PBEsol+SOC gives U<sub>2</sub>CuAuSn<sub>2</sub> in P-6m2, no. 187 a density of electronic states g(E) within roughly 0.4 eV on either side of the Fermi level of 1.564 states/eV per atom, a maximum local spin moment of 2.070 Bohr magnetons and a maximum absolute local orbital moment of 1.112 Bohr magnetons.

HSE12 gives the neutral P self-interstitial in Ga<sub>4</sub>Al<sub>4</sub>N<sub>7</sub>P in Cm, no. 8 (supercell of 32 atoms) a calculated widest DOS gap near the Fermi level E<sub>F</sub> of 0.507 eV and a calculated E<sub>LUMO</sub> − E<sub>HOMO</sub> of 0.000 eV.

r²SCAN-L gives Sc<sub>3</sub>CuAl<sub>2</sub> in P4/mmm, no. 123 an average volume per atom of 18 A^3/atom.

r²SCAN+rVV10 predicts that BaCu<sub>2</sub>Al<sub>3</sub> in Cmcm, no. 63 has a density of electronic states g(E) within roughly 0.4 eV on either side of the Fermi level of 0.262 states/eV per atom.

GGA-PBEsol predicts that a (0001)-cut slab of RhPd (~9 Å slab cut parallel to {0001} of the hexagonal parent structure, with Ni occupying the outermost Pd sites) has a work function φ of 5.0 eV.

r2SCAN meta-GGA gives the (100) marcasite-type nickel diselenide surface (7.3 Å thin film) a work function φ of 5.0 eV.

DFT-LDA gives a (10-10)-cut slab of Ta<sub>2</sub>Co<sub>3</sub>Sn (roughly 13 angstroms thick, using the ordered phase's crystallographic axes, outermost cobalt atoms replaced by iridium) a work function φ of 4.5 eV.

r2SCAN meta-GGA gives PdGeS in Pca21 a lattice parameter along the a axis of 5.909 Å, a b-axis length of 5.969 Å and a lattice parameter c of 5.872 Å.

r²SCAN+D3(BJ)-ATM predicts that monoclinic CaO8P2Ti in C2/m has a calculated widest DOS gap near the Fermi level E<sub>F</sub> of 2.840 eV and a calculated E<sub>LUMO</sub> − E<sub>HOMO</sub> of 2.840 eV.

HSE06 hybrid DFT predicts that the (010) Y<sub>5</sub>TiN<sub>6</sub> surface in C2/m, no. 12 (15.1 Å thin film) has a work function φ of 2.8 eV.

DD-r²SCANH predicts that wolframite indium orthotantalate in P2/c, no. 13 has a calculated widest DOS gap near the Fermi level E<sub>F</sub> of 6.225 eV and a calculated E<sub>LUMO</sub> − E<sub>HOMO</sub> of 6.225 eV.

GGA-PBEsol gives the (001) BaCaSn surface in Pnma, no. 62 (19.1 Å thin film) a calculated VBM–CBM gap of 0.3 eV.

SOGGA predicts that Li substituting for Ag in NbPd9Ag2 in P4/mmm (1 in 4) has a substitution energy of -0.7 eV.

r²SCAN+rVV10 predicts that Pt incorporated on the Pd sublattice in Pd<sub>2</sub>AgZn in Fm-3m, no. 225 (1 of 16 replaced) has a substitution energy of 0.1 eV.

rMS-RPBEl predicts that HfTiS<sub>2</sub>Se<sub>2</sub> in Pm, no. 6 (remark: doubtful: it includes the strain energy of another functional's geometry) has a formation enthalpy of -1.3 eV/atom.

DFT-LDA predicts that Rh incorporated on the Ca sublattice in cotunnite-type calcium difluoride (1 of 8 replaced) has a net magnetic moment of the simulation cell (spin only) of 3 Bohr magnetons and a maximum local spin moment of 2.389 Bohr magnetons.